## Mo2Re2S5TeSe2 (Pm)
PET-MAD-S 1.6 (machine-learned potential) results
remark: doubtful: it includes the strain energy of another functional's geometry
formation energy referenced to the Pm phases of Mo$_2$Re$_2$S$_5$Te$_3$ and Mo$_2$Re$_2$S$_5$Se$_3$: 10.06 meV atom⁻¹